Computed values

| Formula | Symmetry | System | Functional | Remark | Result |
|---|---|---|---|---|---|
| NiCoMo2Ti8 | I4/mmm | - | r2SCAN meta-GGA | - | electronic DOS in a window of about ±0.4 eV centered on the Fermi energy 1.354 states/eV per atom |
| CaGeIn4Se8 | R3m | - | TM | - | electronic DOS in a window of about ±0.4 eV centered on the Fermi energy 0.138 states/eV per atom |
| ReFe3TiSc | R3m | - | GGA-PBEsol | not the ground state | electronic DOS in a window of about ±0.4 eV centered on the Fermi energy 1.076 states/eV per atom; spin polarisation of the electronic states near the Fermi level -17.31 %; highest Γ-point phonon frequency of the simulation cell 354.2 cm^-1; maximum site-projected spin moment 0.868 Bohr magnetons; mixing enthalpy with respect to F-43m ScTiFe4 and F-43m ScTiRe4 18.68 meV per atom |
| ZrNb2WS8 | P3m1 | - | r2SCAN meta-GGA | doubtful: the cells may be in different spin or electronic states, so their differences needn't come from the stated change | electronic DOS in a window of about ±0.4 eV centered on the Fermi energy 0.418 states/eV per atom |
| CaMg3Sc2Ag6 | I4mm | - | GAM | - | electronic DOS in a window of about ±0.4 eV centered on the Fermi energy 0.679 states/eV per atom; mixing enthalpy with respect to P4/mmm Ca2ScAg3 and P4/mmm Mg2ScAg3 9.503 meV per atom |
| Ta3Ti | C2/m | - | GGA-PBEsol | - | electronic DOS in a window of about ±0.4 eV centered on the Fermi energy 1.506 states/eV per atom; highest Γ-point phonon frequency of the simulation cell 222.7 cm^-1 |
| Pt2Co5Mn | I4/mmm | - | r2SCAN meta-GGA | - | electronic DOS in a window of about ±0.4 eV centered on the Fermi energy 0.621 states/eV per atom; spin polarisation of the electronic states near the Fermi level -53.48 %; shear modulus (VRH average) 95.41 GPa; VRH Young's modulus 246.0 GPa; highest Γ-point phonon frequency of the simulation cell 287.5 cm^-1; maximum site-projected spin moment 3.736 Bohr magnetons |
| GaFe3Si2 | P6/mmm | - | TM | - | electronic DOS in a window of about ±0.4 eV centered on the Fermi energy 0.443 states/eV per atom; maximum site-projected spin moment 1.636 Bohr magnetons |
| NiZrSi | Pnma | on the lattice of ZrPtSi | r2SCAN meta-GGA | - | electronic DOS in a window of about ±0.4 eV centered on the Fermi energy 0.470 states/eV per atom |
| CoFe2B2 | P2/m | - | GGA-PBEsol | - | electronic DOS in a window of about ±0.4 eV centered on the Fermi energy 0.889 states/eV per atom; spin polarisation of the electronic states near the Fermi level -48.80 %; highest Γ-point phonon frequency of the simulation cell 808.5 cm^-1; maximum site-projected spin moment 1.538 Bohr magnetons |
| Ba2CrNbS5O | I4mm | - | r2SCAN meta-GGA | not the ground state | electronic DOS in a window of about ±0.4 eV centered on the Fermi energy 0.161 states/eV per atom; spin polarisation of the electronic states near the Fermi level 3.67 %; highest Γ-point phonon frequency of the simulation cell 642.2 cm^-1; maximum site-projected spin moment 2.708 Bohr magnetons |
| La2Ti4PdRh3 | Amm2 | - | HSE06 hybrid DFT | - | electronic DOS in a window of about ±0.4 eV centered on the Fermi energy 0.705 states/eV per atom; highest Γ-point phonon frequency of the simulation cell 300.1 cm^-1; mixing enthalpy with respect to I4/mmm LaTi2Rh2 and I4/mmm LaTi2Pd2 -11.32 meV per atom |
| Nb3Pd | Cmmm | - | r2SCAN meta-GGA | - | electronic DOS in a window of about ±0.4 eV centered on the Fermi energy 0.851 states/eV per atom |
| SnTa | I4/mmm | - | GGA-PBEsol | - | electronic DOS in a window of about ±0.4 eV centered on the Fermi energy 0.704 states/eV per atom; highest Γ-point phonon frequency of the simulation cell 189.8 cm^-1 |
| Zn4Au4Y2CaSr | C2/m | - | HSEsol | - | electronic DOS in a window of about ±0.4 eV centered on the Fermi energy 0.516 states/eV per atom; mixing enthalpy with respect to P-3m1 SrYAu2Zn2 and P-3m1 CaYAu2Zn2 3.857 meV per atom |
| GaRu4Sr2GeAs2 | Amm2 | - | HSE06 hybrid DFT | - | electronic DOS in a window of about ±0.4 eV centered on the Fermi energy 0.309 states/eV per atom; highest Γ-point phonon frequency of the simulation cell 288.7 cm^-1; mixing enthalpy with respect to I4mm SrRu2GeAs and I4mm SrRu2GaAs 2.386 meV per atom |